r2SCAN predicts that As2BiCa3H3Zn3 (space group R3, no. 146) has a min. optical phonon freq. at Γ (imag. as negative) of 66.25 cm-1, a mean electronic dielectric constant ε∞ of 10.18 and a directionally averaged long-wavelength refractive index of 3.191. PBEsol gives PdP2O6 (space group Pmna) (-1.5% uniaxial strain along [100]) (remark: without LO-TO splitting) a highest phonon wavenumber at q = 0 (without LO–TO splitting) of 1180 cm-1. PBEsol predicts that NbPdGa (space group P63/mmc) has a mean density of states in a window of roughly ±0.2 eV centred on EF of 0.586 states/eV per atom, a G_VRH of 69.20 GPa, an E_VRH of 184.6 GPa, an elastic tensor component C11 of 317.9 GPa, an elastic tensor component C12 of 141.7 GPa and an elastic tensor component C13 of 122.2 GPa. SevenNet-l3i5 (machine-learned potential) gives NiRhRu2 (space group P2/m, no. 10) a volume of 13 A^3/atom. r2SCAN predicts that BaCuLaO4 (space group I4mm, no. 107) has a formation energy per atom of -2.4 eV/atom. PBEsol gives Sc2SiTe (space group R-3m, no. 166) (-1% biaxial strain in the (10-10) plane) a calculated band gap of 0.0 eV. r2SCAN predicts that Ag2Al2La (space group I4/mmm, no. 139) (+2% uniaxial strain along [110]) has a min. optical phonon freq. at Γ (imag. as negative) of 54.57 cm-1. MS-PBEl gives Ga3PAsBi (space group Imm2) a formation energy per atom of -0.2 eV/atom. optB88-vdW gives Ag2LiO6Sc3 (space group C2/m, no. 12) a calculated lowest direct bandgap of 2.781 eV. PBEsol gives As7Ga8P (space group R3m, no. 160) a volume of 22 A^3/atom. vdW-DF3-opt1 gives GaAl3As3Sb (space group P3m1) (-2.4% biaxial strain in the (0001) plane) (remark: doubtful: the gap is so narrow that the bands may be crossed or inverted) a calculated band gap of 0.1 eV. PBEsol gives GaLiSSe (space group I2_12_12_1, no. 24) (-1.5% biaxial strain in the (001) plane) a volume of 21 A^3/atom. LDA predicts that half-Heusler AuScSn (-3% uniaxial strain along [001]) (remark: doubtful: the gap is so narrow that the bands may be crossed or inverted) has a calculated lowest direct bandgap of 1.202 eV. PBEsol gives GeN4SiSr2 (space group I-4, no. 82) a volume of 14 A^3/atom. PBEsol+DMFT gives La2Ni2ON3 (space group Fmmm) a highest long-lived on-site d-electron moment in the paramagnetic (PM) phase of 0.082 μB, a largest equal-time local magnetic moment of any d shell of 1.024 μB and a quasiparticle mass renormalization of 1.134. PET-MAD-S 1.6 (machine-learned potential) predicts that CaScZn4 (space group Pmmm, no. 47) (-1% biaxial strain in the (001) plane) has a strain energy Es of 1.429 meV per atom and an average of the two in-plane principal stresses (tension taken as positive) of -1.241 GPa. SOGGA gives Ge2MnSe4 (space group R-3m, no. 166) (at 3 GPa) a mean density of states in a window of roughly ±0.2 eV centred on EF of 0.456 states/eV per atom, a spin polarization around the Fermi energy of 31.87 % and a maximum atom-resolved spin moment of 3.397 μB. LDA gives Mg4O4SSr (space group C2/m, no. 12) a conduction-band effective mass of 0.30 m_e. r2SCAN predicts that MoRh5 (space group P-62m, no. 189) has a density of 12.13 g/cm³, a mean NN distance of 2.676 Å, a unit cell dimension a of 4.717 Å, a c of 4.335 Å and a mean Rh-site bond distance (CN = 12) of 2.700 Å. BLYP predicts that La2Ni2Zn (space group Immm, no. 71) (remark: doubtful: it includes the strain energy of another functional's geometry) has a formation energy per atom of -0.3 eV/atom. HSE06 predicts that AsIn3NP (space group Cm, no. 8) has a volume of 23 A^3/atom. PET-OMat-S (machine-learned potential) predicts that B2S6SnTi (space group R-3, no. 148) (+0.5% biaxial strain in the (0001) plane) has a strain energy Es of 0.307 meV per atom and an average of the two in-plane principal stresses (tension taken as positive) of 0.505 GPa. r2SCAN gives K3Br2ClF6 (space group C2/m) a mean electronic dielectric constant ε∞ of 2.116 and a directionally averaged long-wavelength refractive index of 1.455. SevenNet-0 (machine-learned potential) gives Ga2GeHf8Si (space group P422, no. 89) a bulk modulus K of 124 GPa. r2SCAN gives MoNiSi (space group Imma, no. 74) an electron-phonon coupling strength λ of 0.483 and an electron MFP at 300 K of 3.815 nm. r2SCAN gives Ba2Cd2Cu2S5 (space group C2/m, no. 12) (+1% uniaxial strain along [001]) a min. optical phonon freq. at Γ (imag. as negative) of 40.44 cm-1, a mean electronic dielectric constant ε∞ of 6.176 and a directionally averaged long-wavelength refractive index of 2.485. SevenNet-l3i5 (machine-learned potential) gives InLuZn (space group P-62m) a formation energy per atom of -0.4 eV/atom. HSE06 gives BeCdHg3S5 (space group R3m, no. 160) a density of 6.259 g/cm³, a mean NN distance of 2.404 Å, a unit cell dimension a of 4.023 Å, a c of 50.16 Å and a mean Be-site bond distance (CN = 4) of 2.304 Å. vdW-DF2 gives Ga3Ti2Zn (space group R-3m, no. 166) (on the lattice of Zr2ZnGa3) a mean density of states in a window of roughly ±0.2 eV centred on EF of 0.771 states/eV per atom. r²SCAN+SOC gives C4Mo3W (space group Pmm2, no. 25) a formation energy per atom of -0.2 eV/atom. r²SCAN+D3(BJ) predicts that MgO8Zn7 (space group P3m1, no. 156) (-3% biaxial strain in the (0001) plane) has a mean electronic dielectric constant ε∞ of 4.067 and a directionally averaged long-wavelength refractive index of 2.017. SevenNet-0 (machine-learned potential) gives As4BIn4Sb (space group R3m, no. 160) an elastic tensor component C44 of 10.28 GPa, a νH of 0.433, a Vickers hardness predicted by an empirical model of 0.971 GPa, an isotropic aggregate VP of 3.173 km/s, a transverse elastic wave velocity in the polycrystal of 1.092 km/s and a Debye temperature ΘD from the average sound velocity of 122.6 K.